We ran PBEsol on the (11-20) facet of InN (indium nitride) (film 7.1 angstroms in thickness) and found that its EA is 4.9 eV. Experiment gives InN (P63mc) an electron affinity of 5.8 eV (approximate).
We ran RPBE+D3 on the (110) facet of CdTe (cadmium telluride) (film 7.0 angstroms in thickness) and found that its EA is 3.6 eV. When CdTe (cubic, F-43m) is measured, the electron affinity is 4.4 eV.
When the (100) surface of MgHfTiO5 [C2/m] (10.0 Å film) is calculated with HSEsol, the EA is 4.3 eV.
We ran PBE+D3(BJ) on a free-standing 2D crystal of monoclinic BiSbS3 [C2/m] (layer count 1) and found that its EA is 5.1 eV.
We ran PBEsol on the (10-10) surface of h-MgO [P63/mmc] (12.1 Å film) and found that its EA is 2.2 eV. In the lab, MgO (rocksalt, Fm-3m) shows an electron affinity of 0.85 eV (300 K).
When the (110) facet of tetragonal silver indium selenide (film 8.8 angstroms in thickness) is calculated with PBE+D3(BJ), the EA is 4.6 eV.
When the (110) surface of Mg2Si [Fm-3m] (11.2 Å film) is calculated with SCAN, the EA is 3.6 eV.
When a sheet of brucite H2MgO2 [P-3m1] (1 layer) is calculated with r²SCAN+rVV10, the EA is 0.7 eV.
We ran PBE+D3(BJ) on the (11-20) facet of trigonal BAlN2 [P3m1] (film 4.3 angstroms in thickness) and found that its EA is 3.1 eV.
We ran PBEsol on a (100) film of In2AlN3 (about 10 Å thick (on the ordered crystal's own axes), with Ga for the outermost In) and found that its EA is 4.6 eV.
When a free-standing 2D crystal of rhombohedral BiAsSe2Te [R3m] (layer count 1) is calculated with LDA (remark: doubtful), the EA is 5.1 eV.
We ran r²SCAN+D3(BJ) on a free-standing 2D crystal of 4H-tin disulfide (N = 2 layers) and found that its EA is 5.3 eV. Experiment gives SnS2 (P-3m1) an electron affinity of 4.16 eV (single crystal, 300 K, slight surface contamination, possible band bending, XPS and IPES).
We ran LDA on the (110) facet of tetragonal CsTlClI [P4mm] (film 3.5 angstroms in thickness) and found that its EA is 2.3 eV.
When a sheet of W2S3Se [Cm] (2 layers) is calculated with HSE06@PBE (remark: doubtful), the EA is 4.1 eV.
We ran PBE on the (100) surface of orthorhombic MgSiN2 [Pna21] (5.3 Å film) and found that its EA is 2.2 eV.
When the (110) facet of rutile-type silica (film 5.9 angstroms in thickness) is calculated with HSE06@PBE, the EA is 3.3 eV. When SiO2 (amorphous) is measured, the electron affinity is 0.9 eV (298 K).